[HSE] Mg3Hf5O13 [P1, triclinic]: computed bandgap energy = 6.14 eV
[RPBE] Zr2Tc2C3 [C2/m], (31-1) surface (remark: on (31−1), C next to C, Tc and Zr, O to Zr): DFT-RPBE CO dissociation barrier relative to the adsorbed molecule = 1.26 eV, transition-state energy ETS for dissociative adsorption of CO with the RPBE functional = -0.07 eV
[r²SCAN] BiSc2GaAl4O12 [Pmmn, orthorhombic], NM calculation: E_form = -2.97 eV per atom
[r²SCAN] HfCo2Si2 [Pbcm]: max. atomic moment = 0.57 μ_B, Js = 0.13 T, modulus of the electron spin polarization P(EF) = 1 %, energy of the lowest non-ferromagnetic order relative to the ferromagnetic state = 7 meV per magnetic atom
[r²SCAN+rVV10] Hg3As4O12I2 [C2/m, monoclinic]: atomic volume = 15.8 Å3/atom
[r²SCAN+rVV10] Ta35AgTe5Se5 [P2, monoclinic]: E_form = -0.23 eV per atom
[r²SCAN] LiSiSe2 [P-1, triclinic]: computed bandgap energy = 2.24 eV
[r²SCAN] Cs3BiS3 [P213], (100) surface: valence band maximum below the vacuum level = 3.94 eV
[HSE] KPb5ScO12 [C2/m, monoclinic]: computed bandgap energy = 1.97 eV
[HSE] NdZnAsO [R-3m, rhombohedral] (remark: 4f moments left out): magnetic moment per atom = 0.00 μB per atom
[r²SCAN] (102) CuAl2PN4 surface [I-4, tetragonal]: E_surf = 2.27 J/m2
[r²SCAN+U] Mn6VSi11O30 [P-1]: B0 = 148 GPa
[r²SCAN] Sm2IrB3 [P6/mmm, hexagonal]: shear elastic modulus = 56 GPa, modulus of elasticity = 148 GPa
[r²SCAN+rVV10] Cu2BeGeSe4 [I-4]: shear elastic modulus = 37 GPa, modulus of elasticity = 94 GPa
[SCAN] TlBa2F7 [R-3, rhombohedral], silver interstitial (Ag_i): relaxation volume of one Ag interstitial = -2.7 Å3, ΔM_tot of the cell on adding one Ag atom = 0.00 μ_B
[r²SCAN] cesium hexafluorobismuthate (CsBiF6) [R-3, rhombohedral]: self-trapping energy for holes = 1.51 eV, hole polaron level depth (ε_pol − E_VBM) = 3.94 eV